DFT results

transition-state theory with Eckart tunneling on ωB97M-V//ωB97X-D3(BJ) gives the gas-phase abstraction WH2Cp2 + Cl → WHCp2 + HCl (remark: not checked against measurements; in ωB97M-V at 300 °C it's limited by collisions, so only an upper bound; overstated, as the saddle lies below the reactants; strong spin-orbit coupling is left out) a log10 of the per-collision reaction probability at 100 °C in the high-pressure limit of 0.0, a log10 of the per-collision reaction probability at 200 °C in the high-pressure limit of 0.0, a log10 of the per-collision reaction probability at 300 °C in the high-pressure limit of 0.0 and a log10 of the per-collision reaction probability at 400 °C in the high-pressure limit of 0.0.
ωB97M-V with measured sublimation enthalpies and rev-vdW-DF2's formation energy of the solid predicts that the reaction Co(Me-amd)2(g) + 2 SiH4(g) → CoSi2(s) + 2 CH3NC(CH3)NCH2(g) + 5 H2(g) (Me-amd: N,N'-dimethylacetamidinate) (remark: this method missed its lab check) has a reaction enthalpy at 298 K of -0.21 eV.
r2SCAN meta-GGA predicts that an In atom (bonded to 5 O; 3.23 Å from the defect) at interstitial H (charge -1; as H on metal; nearest metals In at 1.8 Å, In at 2.1 Å, Zn at 2.2 Å, Zn at 2.8 Å and Ga at 3.0 Å) in amorphous indium gallium zinc oxide with an atomic ratio of In:Ga:Zn = 4:1:1 (remark: such values missed their lab check, which had only other elements; a learned potential made the glass; the structure isn't a minimum in HSE06; usually not the lowest form at this charge; the sign means little, as η is near 1) has a ¹¹⁵In C_Q of 165 MHz and a quadrupolar asymmetry of 0.97.
rev-vdW-DF2 gives SiCl4 on Mo(321) (remark: this method missed its lab check; some starts fell apart, so it may be short-lived) an Ead (negative = bound) of -0.78 eV and a formation energy taking HCl(g), SiH4(g) and H2(g) as reference states of -3.94 eV.
transition-state theory on ωB97M-V//r2SCAN+rVV10 predicts that the reaction Ru(CO)3(tmm·H)* + H2 → Ru(CO)2(tmm·H)(H2)* + CO on O-bound Ru(CO)3(TMM·H) complex from the reaction of Ru(TMM)(CO)3 (TMM = trimethylenemethane) with surface O-H on amorphous Al2O3 having 7.2 OH per nm² (1.11 nm² cell, gas at 10 Pa) (remark: not checked against measurements; one patch of a glass that a learned potential made; the precursor's own reaction is doubtful; the slab has a lower form; with estimated vibrations) has a −kB d ln k_des/d(1/T) of the gaseous product at 250 °C of 0.24 eV and a base-10 logarithm of the product desorption rate constant in s⁻¹ at 250 °C of 11.1.
ωB97M-V//r2SCAN+rVV10 predicts that the etch step (*Si)2(*SiBr)SiBr + HBr(g) → (*Si)2SiBr2 + *SiHBr (HBr breaking the Si-Si dimer bond) on (2×1) Si(100) with Br on every dimer atom, one each (1.18 nm² cell) (remark: r2SCAN+rVV10 missed its lab check on barriers) has an intrinsic barrier from the adsorbed state of 2.18 eV, a transition-state energy relative to the separated reactants of 1.98 eV, an activation barrier in the reverse direction of 1.57 eV and an overall activation energy, taken as the largest climb from any state to a later one of 2.18 eV.
rev-vdW-DF2//r2SCAN+rVV10 gives the reaction N-AlMe(OiPr)* + NH3 → N-Al(NH2)(OiPr)* + CH4 (co-reactant's ligand exchange; following N-H* + AlMe2(OiPr) → N-AlMe(OiPr)* + CH4; the grafted Al is bonded to one N and two NH2 of the surface) on β-Si3N4 (0001) surface with NH2 and NH densities of 6.0 and 6.0 nm⁻², respectively (1.50 nm² cell) (remark: not checked against measurements) an energy of adsorption before reaction, with negative values for bound states of -0.35 eV, a reaction energy ΔE, separated reactants → separated products of -0.86 eV, a ΔE_rxn from the separated reactants to the adsorbed products, prior to desorption of -1.00 eV and a desorption energy E_des (gaseous product) of 0.14 eV.
r2SCAN meta-GGA predicts that wurtzite Al0.75Sc0.25N with Ga on 16.7% of the cation sites ((0001) film at 0% biaxial strain, one quasi-random Al28Sc12Ga8N48 cell) (remark: the same calculation in r2SCAN+rVV10 missed its lab check) has a piezoelectric coupling coefficient kt^2 of 12.0 %.